Calculated properties

Within r2SCAN, SbNbH8 (space group C2/m) (remark: doubtful: it includes the strain energy of another functional's geometry) is found to have a formation energy from the elements of 0.59 eV/atom.

Within MS2, rhombohedral AgCrSeTe (space group R3m) (remark: doubtful: it includes the strain energy of another functional's geometry) is found to have a formation energy from the elements of -0.32 eV/atom.

rhombohedral CdSnPBi (space group R3m) was studied in PW91 (remark: doubtful: it includes the strain energy of another functional's geometry), where its formation energy from the elements equals 0.00 eV/atom.

Within PBE+U, tetragonal Ba<sub>2</sub>MnGe<sub>2</sub>O<sub>8</sub> (space group P4bm) is found to have a formation energy from the elements of -2.45 eV/atom.

Within PBEsol, tetragonal Ba<sub>2</sub>LaNa<sub>3</sub>O<sub>6</sub> (space group P4/mmm) is found to have a formation energy from the elements of -1.85 eV/atom.

orthorhombic IrCu<sub>2</sub>NiAl<sub>4</sub> (space group Pmm2) was studied in r2SCAN (remark: doubtful: it includes the strain energy of another functional's geometry), where its formation energy from the elements equals -0.55 eV/atom.

Within PBE, orthorhombic HfFeSb<sub>3</sub> (space group Pbcm) is found to have a formation energy from the elements of -0.15 eV/atom.

Within SevenNet-l3i5 (machine-learned potential), tetragonal NaLaRu<sub>2</sub>O<sub>6</sub> (space group P4/mmm) is found to have a formation energy from the elements of -1.65 eV/atom.

Within PBEsol, trigonal Ni<sub>2</sub>PCl (space group P3m1) is found to have a formation energy from the elements of -0.18 eV/atom.

Within PET-OMat-S (machine-learned potential), monoclinic Ga<sub>5</sub>AlN<sub>6</sub> (space group Pm) is found to have a formation energy from the elements of -0.67 eV/atom.

Within r2SCAN, tetragonal BaSrTi<sub>2</sub>O<sub>6</sub> (space group P4/mmm) is found to have a formation energy from the elements of -3.47 eV/atom.

Within PET-OMat-S (machine-learned potential), monoclinic Ir<sub>2</sub>Pd<sub>2</sub>GeSi<sub>3</sub> (space group Pm) is found to have a formation energy from the elements of -0.57 eV/atom.

Within PBE, orthorhombic BaEuAl<sub>8</sub> (space group Cmmm) is found to have a formation energy from the elements of -0.26 eV/atom.

Within PET-OMAD-S (machine-learned potential), hexagonal Ru<sub>5</sub>Pt (space group P-6m2) is found to have a formation energy from the elements of 0.02 eV/atom.

SbNbAs2Cl2 (space group P3m1, No. 156) was studied in PET-OMat-S (machine-learned potential) (remark: doubtful: it includes the strain energy of another functional's geometry), where its formation energy from the elements equals -0.34 eV/atom.

orthorhombic W<sub>3</sub>VSi<sub>5</sub> (space group Imm2) was studied in SevenNet-0 (machine-learned potential), where its formation energy from the elements equals -0.39 eV/atom.

Within PBE+D3(BJ), orthorhombic VW<sub>3</sub>S<sub>8</sub> (space group Imm2) is found to have a formation energy from the elements of -0.95 eV/atom.

Within SevenNet-0 (machine-learned potential), Y2CoIn8 (space group P4/mmm) is found to have a formation energy from the elements of -0.33 eV/atom.

Within LDA, Ru6GeSi (space group P4/mmm) (remark: doubtful: it includes the strain energy of another functional's geometry) is found to have a formation energy from the elements of 0.15 eV/atom.

Within r²SCAN+D3(BJ), monoclinic CdInS<sub>2</sub>Br (space group C2/m) (remark: doubtful: it includes the strain energy of another functional's geometry) is found to have a formation energy from the elements of -0.92 eV/atom.

Within PBEsol, rhombohedral Zr<sub>3</sub>TiO<sub>8</sub> (space group R-3m) is found to have a formation energy from the elements of -3.36 eV/atom.

trigonal BiSbSe<sub>2</sub> (space group P3m1) was studied in PBE+D3(BJ), where its formation energy from the elements equals -0.24 eV/atom.

trigonal Zn<sub>6</sub>SSe<sub>4</sub>Te (space group P3m1) was studied in PET-OMat-S (machine-learned potential), where its formation energy from the elements equals -0.66 eV/atom.

cubic SrHfSe<sub>3</sub> (space group Pm-3m) was studied in LAK, where its formation energy from the elements equals -1.56 eV/atom.

cubic GeNiSi (space group F-43m) was studied in PBE, where its formation energy from the elements equals -0.22 eV/atom.

monoclinic Pt<sub>2</sub>InSb (space group P2<sub>1</sub>/m) was studied in PBE, where its formation energy from the elements equals -0.35 eV/atom.

Within PBE, monoclinic RuIr<sub>3</sub>Si<sub>8</sub> (space group C2/m) is found to have a formation energy from the elements of -0.43 eV/atom.

Within PBEsol, monoclinic VCo<sub>4</sub>Ni<sub>3</sub>Si<sub>4</sub> (space group Pm) is found to have a formation energy from the elements of -0.53 eV/atom.

rhombohedral AuAlPI (space group R3m) was studied in PBE (remark: doubtful: it includes the strain energy of another functional's geometry), where its formation energy from the elements equals -0.12 eV/atom.

Ta3Nb3C2S4 (space group P-3m1) was studied in r2SCAN, where its formation energy from the elements equals -0.64 eV/atom.

rhombohedral Nb<sub>2</sub>Si<sub>3</sub>C<sub>5</sub> (space group R3m) was studied in PBEsol, where its formation energy from the elements equals 0.06 eV/atom.

trigonal CrTiZrN<sub>3</sub> (space group P3m1) was studied in LDA (remark: doubtful: it includes the strain energy of another functional's geometry), where its formation energy from the elements equals -1.88 eV/atom.